First-principles data

[DFT (r2SCAN)] GaCa2Ba (#63): mean Bader basin volume (Ba) = 38.6 Å³, mean Bader basin volume (Ca) = 25.6 Å³, mean Bader basin volume (Ga) = 61.4 Å³
[DFT (r2SCAN)] PdRhMn2 (#65): mean Bader basin volume (Mn) = 11.1 Å³, mean Bader basin volume (Rh) = 17.8 Å³, mean Bader basin volume (Pd) = 17.2 Å³
[r²SCAN+rVV10] Tl2KI3 (#71): mean Bader basin volume (K) = 22.7 Å³, mean Bader basin volume (Tl) = 34.0 Å³, mean Bader basin volume (I) = 54.5 Å³
[DFT (r2SCAN)] Zn8Y3 (#71): mean Bader basin volume (Y) = 16.5 Å³, mean Bader basin volume (Zn) = 19.9 Å³
[DFT (r2SCAN)] Tl5Zr2F13 (C2/m): mean Bader basin volume (Tl) = 30.3 Å³, mean Bader basin volume (Zr) = 9.8 Å³, mean Bader basin volume (F) = 15.3 Å³
[r²SCAN+rVV10] ordered Sn0.5Ge0.5S (#31): mean Bader basin volume (Sn) = 21.9 Å³, mean Bader basin volume (Ge) = 18.7 Å³, mean Bader basin volume (S) = 25.1 Å³
[r²SCAN+U+rVV10] RbLiFe2Br8 (C2/m): mean Bader basin volume (Rb) = 30.1 Å³, mean Bader basin volume (Li) = 3.9 Å³, mean Bader basin volume (Fe) = 12.4 Å³, mean Bader basin volume (Br) = 39.2 Å³
[DFT (r2SCAN)] SnY6Se2S3 (#12): mean Bader basin volume (Y) = 16.0 Å³, mean Bader basin volume (Sn) = 38.2 Å³, mean Bader basin volume (Se) = 32.1 Å³, mean Bader basin volume (S) = 28.0 Å³
[r²SCAN+rVV10] C5H4N2O2 (Pnma): mean Bader basin volume (C) = 8.1 Å³, mean Bader basin volume (H) = 4.7 Å³, mean Bader basin volume (O) = 17.0 Å³, mean Bader basin volume (N) = 15.0 Å³
[DFT (r2SCAN)] CoLa3Ge (#11): mean Bader basin volume (La) = 26.6 Å³, mean Bader basin volume (Co) = 21.6 Å³, mean Bader basin volume (Ge) = 33.6 Å³
[r²SCAN+U] ULaCa2O6 (#7): mean Bader basin volume (Ca) = 12.1 Å³, mean Bader basin volume (La) = 18.8 Å³, mean Bader basin volume (U) = 15.1 Å³, mean Bader basin volume (O) = 15.2 Å³
[DFT (r2SCAN)] Zn4CuPt3Sr2 (#115): mean Bader basin volume (Sr) = 18.0 Å³, mean Bader basin volume (Pt) = 26.9 Å³, mean Bader basin volume (Cu) = 16.7 Å³, mean Bader basin volume (Zn) = 14.8 Å³